Computed values

r²SCAN predicts that Ba2Pd2Al3 (C2/m, no. 12) has a mean atomic volume of 24.4 Å³/atom.
r2SCAN shifted to the HSE06 gap predicts that Li2NpN2 (P-3m1, no. 164) has a long-wavelength limit of the optical refractive index n_∞ of 2.74, an electronic part of the relative permittivity (ε_el) of 7.49, a real refractive index (589 nm) of 3.12, a static electronic birefringence of 0.712, a birefringence (λ = 589 nm) of 1.114 and an optical absorption edge at 1 μm⁻¹ (direct transitions only) of 2.49 eV.
r²SCAN predicts that Li2BaNb2O7 (C2/m, no. 12) has a NN Nb–O separation of 1.85 Å, a NN Li–O separation of 2.05 Å and a NN Ba–O separation of 2.83 Å.
r²SCAN gives Cs2Cu3ZrF12 (P21/m) a NN Cu–F separation of 1.89 Å, a NN Zr–F separation of 2.01 Å and a NN Cs–F separation of 2.97 Å.
r²SCAN predicts that Zr4RhCu (I422, no. 97) has a bulk resistivity times mean free path along the axis where the product is largest of 16.6 ×10⁻¹⁶ Ω m².
r2SCAN+U+rVV10 gives RbFeBr3 (C2/c) a principal EFG component V_zz at the Rb site of 1.37 ×10²¹ V/m², a η_Q(Rb) of 0.58, a Rb NQCC (absolute value) of 4.41 MHz, a highest Rb NQR frequency of 2.33 MHz, a principal EFG component V_zz at the Fe site of 18.3 ×10²¹ V/m² and a η_Q(Fe) of 0.23.
r²SCAN gives Sc3Mg4Pd4 (Immm, no. 71) a n(Sc 3d) per atom summed over filled states of 1.8, a Sc 3d-band center vs. E_F (occupied states) of -1.99 eV, a n(Pd 4d) per atom summed over filled states of 9.5 and a Pd 4d-band center vs. E_F (occupied states) of -3.55 eV.
r2SCAN+U gives NaNiInCl6 (P-31c) a magnetic moment on the nickel atom of 1.69 Bohr magnetons and a magnetic moment on the chlorine atom of 0.04 Bohr magnetons.
r²SCAN predicts that KRhU2S4 (Cmcm) has a total DOS at the Fermi energy calculated with SOC of 0.48 per eV per atom.
r2SCAN+rVV10 predicts that La4PtPS2 (P2/m, no. 10) has a formation energy per atom of -1.95 eV atom⁻¹.
r²SCAN gives Gd2MoO6 (C2/c) a CBM effective mass of 12.00 m0.
r²SCAN predicts that Ti3Pd2In2 (R-3m, no. 166) has a principal EFG component V_zz at the Pd site of 4.83 ×10²¹ V/m², a η_Q(Pd) of 0.00, a Pd NQCC (absolute value) of 77.1 MHz, a highest Pd NQR frequency of 23.1 MHz, a principal EFG component V_zz at the In site of 10.7 ×10²¹ V/m² and a η_Q(In) of 0.00.
r2SCAN+rVV10 gives Cs2NaCuCl6 (Fm-3m, no. 225) a mean combined spin moment of each Cu atom and the polarization it induces of 2 Bohr magnetons.
r2SCAN+rVV10 predicts that Mn2TiS6 (C2/m, no. 12) has a NN Mn–S separation of 2.33 Å and a NN Ti–S separation of 2.41 Å.
r2SCAN+rVV10 predicts that BiRhCl6 (C2, no. 5) has a mean atoms-in-molecules (AIM) basin volume for Bi of 20.5 Å3, a mean atoms-in-molecules (AIM) basin volume for Rh of 13.2 Å3 and a mean atoms-in-molecules (AIM) basin volume for Cl of 29.4 Å3.
r²SCAN predicts that ZnInGaSe2S2 (P1, no. 1) has a C44 of 35.2 GPa, a C55 of 34.5 GPa, a C66 of 30.5 GPa, a C14 of -0.2 GPa, a C15 of 0.3 GPa and a C16 of 0.7 GPa.
r²SCAN gives HfCo6Al5 (Cmmm) an avg. Bader charge (Hf) of 1.41 e, an avg. Bader charge (Co) of -1.77 e and an avg. Bader charge (Al) of 1.84 e.
r2SCAN shifted to the HSE06 gap gives CuCd2GaS4 (Cm, no. 8) a computed absorption edge offset above E_g of 0.03 eV, an optical absorption edge at 10 μm⁻¹ (direct transitions only) of 3.27 eV, an α_dir(589 nm) of 5.1 per μm and an ideal solar cell efficiency for a 0.5 μm thick absorber with direct absorption only of 31.3 %.
r²SCAN predicts that BaSrRuO4 (I4mm, no. 107) has a mean combined spin moment of each Ru atom and the polarization it induces of 2 Bohr magnetons.
r²SCAN predicts that NiPdAu2 (P4/mmm, no. 123) has a 3d-projected local density of states at the Fermi level per eV per nickel atom of 1.33, a 4d-projected local density of states at the Fermi level per eV per palladium atom of 0.63 and a 5d-projected local density of states at the Fermi level per eV per gold atom of 0.19.
r²SCAN predicts that CoRuP (Pnma, no. 62) has a density of states at the Fermi level of 0.51 per eV per atom.
r²SCAN predicts that Ca2Mg3Ni2 (C2/m, no. 12) has a spectral reflectance R(λ) at 450 nm of 64 %, a spectral reflectance R(λ) at 550 nm of 60 %, a spectral reflectance R(λ) at 633 nm of 61 % and a spectral reflectance R(λ) at 650 nm of 62 %.
r²SCAN gives YCuBN (P4/nmm, no. 129) a principal EFG component V_zz at the Y site of -3.77 ×10²¹ V/m², a η_Q(Y) of 0.00, a principal EFG component V_zz at the Cu site of -2.07 ×10²¹ V/m², a η_Q(Cu) of 0.00, a Cu NQCC (absolute value) of 11.0 MHz and a highest Cu NQR frequency of 5.50 MHz.
r²SCAN gives Sc5Al (P4/mmm) a hyperbolic window width of 0.00 eV and an average imaginary part of the interband relative permittivity (800–2500 nm) of 35.
HSE predicts that ZnUF6 (C2/m, no. 12) has a computed minimum direct energy gap of 3.56 eV.
r2SCAN+rVV10 gives Ca3PbBr6Cl2 (C2/m) a NN Ca–Cl separation of 2.79 Å, a NN Ca–Br separation of 2.86 Å and a NN Pb–Br separation of 2.99 Å.
r²SCAN gives Pd2Al3 (I4/mmm, no. 139) an absorptive part of the interband relative permittivity at 0.5 eV of 34, an absorptive part of the interband relative permittivity at 0.75 eV of 30, an absorptive part of the interband relative permittivity at 1 eV of 26, an absorptive part of the interband relative permittivity at 1.25 eV of 20, an absorptive part of the interband relative permittivity at 1.5 eV of 13 and an absorptive part of the interband relative permittivity at 2 eV of 22.
r²SCAN gives CsBrO3 (R3m, no. 160) an electron density-of-states effective mass of 1.7 m0, an effective conduction band density of states (300 K) of 5.8e+19 cm^-3, an energy difference between the first and second conduction bands of 0.00 eV, a hole effective mass m_h* of 2.9 m0, a density of states effective mass of holes of 2.9 m0 and a valence band effective density of states N_v at 300 K of 1.2e+20 cm^-3.
HSE gives Sr5Cd2Sb5F (Cmcm) a computed energy gap including spin-orbit interaction of 0.00 eV.
r2SCAN+U gives Ca2MnTaO6 (P21/c) a magnetization M of 0.00 μ_B/atom.
r²SCAN predicts that Mg2NiPt (Fm-3m, no. 225) has a bare intraband plasma frequency ħω_p of 4.56 eV, an energy of the lowest-lying plasmon of 14.98 eV, a plasmonic figure of merit −ε′/ε″ at 633 nm of 0.76, a solar absorptivity of the opaque material of 30 %, a luminous transmittance of a 10 nm thick film of 30 % and an average imaginary part of the interband relative permittivity (800–2500 nm) of 58.
r2SCAN+rVV10 predicts that NbPd2Te3 (P21/m) has an average imaginary part of the interband relative permittivity (800–2500 nm) of 15.